When BaV(PO4)2 (space group P-1) is calculated with HSE06, the size of the largest magnetic moment inside any vanadium atomic sphere is 0.79 μ_B.
When HfMn2B2 (space group I4/mmm) is calculated with r2SCAN, the formation enthalpy is -0.5 eV/atom.
We ran r2SCAN+rVV10 on Cl₆Fr₂LiTl (space group No. 225) and found that its formation enthalpy is -1.8 eV/atom.
When AgBi₂GeTe₄ (space group No. 10) is calculated with r2SCAN+rVV10, the interband ε2 at 3 eV is 11 and the interband ε2 at 5 eV is 1.9.
When Ba₂O₆SrTc (space group No. 14) is calculated with r2SCAN, the formation enthalpy is -2.6 eV/atom.
When Al₂C₂MnMo₃ (space group No. 156) is calculated with r2SCAN, the elastic stiffness C11 is 322 GPa, the elastic stiffness C12 is 85.9 GPa, the elastic stiffness C13 is 126 GPa, the elastic stiffness C33 is 303 GPa, the elastic stiffness C44 is 134 GPa and the elastic stiffness C14 is 0.5 GPa.
When ordered V₅Ge₁.₅Si₁.₅ (space group No. 42) is calculated with r2SCAN, the net magnetization is 0.0 μ_B/atom.
We ran r2SCAN on Ca₃Ge₃Ni (space group No. 12) and found that its minimum Ni–Ge interatomic distance is 2.44 Å, its minimum Ge–Ge interatomic distance is 2.57 Å and its minimum Ca–Ge interatomic distance is 2.96 Å.
When Ru₃ScTa₂ (space group No. 123) is calculated with r2SCAN, the N(EF) including spin-orbit coupling is 0.43 per eV per atom and the binding energy per atom relative to free atoms (SOC included) is 6.80 eV/atom.
When C₂₀H₂₂Br₂I₂N₈O₄S₂ (space group No. 2) is calculated with r2SCAN+rVV10, the avg. Bader vol. (C) is 9.9 Å^3, the avg. Bader vol. (H) is 4.6 Å^3, the avg. Bader vol. (O) is 17.4 Å^3, the avg. Bader vol. (N) is 14.4 Å^3, the avg. Bader vol. (S) is 5.5 Å^3 and the avg. Bader vol. (I) is 48.3 Å^3.
We ran r2SCAN+rVV10 on U3Bi4 (space group I-43d) and found that its density of states at the Fermi level is 0.78 per eV per atom.
We ran r2SCAN+U on F₆KRb₂V (space group No. 12) and found that its E_VBM − E_VBM(opposite spin) is 3.59 eV and its energy of the other spin channel's band edge above the conduction band minimum is 1.24 eV.